compound	space group	functional	result
Cd1 Ge1 Li2 O4	I4̄2m, no. 121	the study of doping limits (r2SCAN, against HSE06's band edges)	Fermi-level limit for hole doping, measured upward from the top of the valence band 1.38 eV; n-type dopability limit below the conduction-band minimum (CBM) -0.06 eV
Hg1 Mg1 O2	P6₃/mmc, no. 194	the study of doping limits (r2SCAN, against HSE06's band edges)	Fermi-level limit for hole doping, measured upward from the top of the valence band -0.04 eV; n-type dopability limit below the conduction-band minimum (CBM) -0.53 eV
Ge1 Sn1 Te2	R3m, no. 160	the study of doping limits (r2SCAN+rVV10, against HSE06's band edges)	Fermi-level limit for hole doping, measured upward from the top of the valence band -0.53 eV; n-type dopability limit below the conduction-band minimum (CBM) 0.61 eV
Al1 In1 P4 Tl2	I4̄, no. 82	the study of doping limits (r2SCAN, against HSE06's band edges)	Fermi-level limit for hole doping, measured upward from the top of the valence band 0.16 eV; n-type dopability limit below the conduction-band minimum (CBM) -0.39 eV
B5C2N5	Cm	the study of doping limits (r2SCAN+rVV10, against HSE06's band edges)	Fermi-level limit for hole doping, measured upward from the top of the valence band -1.09 eV; n-type dopability limit below the conduction-band minimum (CBM) -0.48 eV; max(n-type doping limit below CBM, p-type doping limit above VBM) -0.48 eV
O5 Te2	P2₁, no. 4	the study of doping limits (r2SCAN, against HSE06's band edges)	Fermi-level limit for hole doping, measured upward from the top of the valence band 0.99 eV
In4AlAs5	I-4m2	the study of doping limits (r2SCAN, against HSE06's band edges)	Fermi-level limit for hole doping, measured upward from the top of the valence band -0.47 eV; n-type dopability limit below the conduction-band minimum (CBM) -1.01 eV
Ca1 Cd1 O2	P4/mmm, no. 123	the study of doping limits (r2SCAN, against HSE06's band edges)	Fermi-level limit for hole doping, measured upward from the top of the valence band 0.12 eV; n-type dopability limit below the conduction-band minimum (CBM) -1.10 eV
WMoTeSe3	P3m1	the study of doping limits (r2SCAN+rVV10, against HSE06's band edges)	Fermi-level limit for hole doping, measured upward from the top of the valence band -1.23 eV; n-type dopability limit below the conduction-band minimum (CBM) -1.16 eV
Hg3CdTe2S2	C2	the study of doping limits (r2SCAN+rVV10, against HSE06's band edges)	Fermi-level limit for hole doping, measured upward from the top of the valence band -0.06 eV; n-type dopability limit below the conduction-band minimum (CBM) -0.51 eV
Cs2 Ge1 Sb2	Ibam, no. 72	the study of doping limits (r2SCAN, against HSE06's band edges)	Fermi-level limit for hole doping, measured upward from the top of the valence band -0.47 eV; n-type dopability limit below the conduction-band minimum (CBM) -0.39 eV
Na1 S2 Sb1	P1, no. 1	the study of doping limits (r2SCAN, against HSE06's band edges)	Fermi-level limit for hole doping, measured upward from the top of the valence band 1.29 eV; n-type dopability limit below the conduction-band minimum (CBM) 0.76 eV; lesser of the p-type doping limit above EV and the n-type doping limit below EC 0.76 eV